Simulation summary

Co₂MnSi (space group Imm2) by DFT (r2SCAN) => bulk modulus K 167 GPa
LiBiS2 (space group P-3m1) by r2SCAN+rVV10 => calculated density 5.41 g cm⁻³, signed distance to the hull of all other phases (positive above) 44 meV atom⁻¹, cohesive energy of the solid 3.39 eV atom⁻¹
Ni₃Pd₅Ag (space group I4mm) by DFT (r2SCAN) => calculated density 10.82 g cm⁻³, signed distance to the hull of all other phases (positive above) 25 meV atom⁻¹, cohesive energy of the solid 4.15 eV atom⁻¹, DOS at the Fermi level 0.73 per eV per atom
Mn₂VI₆ (space group Pnnm) by hybrid DFT (HSE06) => average volume per atom 33.5 A^3/atom
AgZnAlO₃ (space group P2₁/m) by DFT (r2SCAN) => magnetic moment 0.00 μ_B/atom
NiTh₃N₂(111) slab (space group Cmcm), without spin polarization by DFT (r2SCAN) => E_surf 1.17 J m⁻²
ordered Zr₀.₅Ti₀.₅O₂ (space group P2/c) by DFT (r2SCAN) => average volume per atom 12.9 A^3/atom
LaMoO₃(121) slab (space group Pnma) by r2SCAN+U => IP 4.31 eV
MnTeO₄ (space group I4₁md) by r2SCAN+U => calculated density 5.81 g cm⁻³, signed distance to the hull of all other phases (positive above) 69 meV atom⁻¹, DOS at the Fermi level 0.21 per eV per atom
FeMoO₃ (space group Pnma) by r2SCAN+U => magnetisation with non-collinear order allowed 0.00 T, net moment per magnetic atom from an unconstrained noncollinear calculation 0.00 μ_B
Cu2ZnGe2 (space group P-3m1) by DFT (r2SCAN) => average volume per atom 16.7 A^3/atom
ZnAl₂SnO₆ (space group P2₁) by r2SCAN+rVV10 => average volume per atom 10.2 A^3/atom